{"compound": "HfS3TeZr", "space_group": "P3m1, #156", "system": "-0.75% biaxial strain parallel to (0001)", "method": "OFR2", "calculated bandgap [eV]": 0.0}
{"compound": "Al2AsCuS2", "space_group": "I-4m2, #119", "method": "LDA", "calculated bandgap [eV]": 1.0}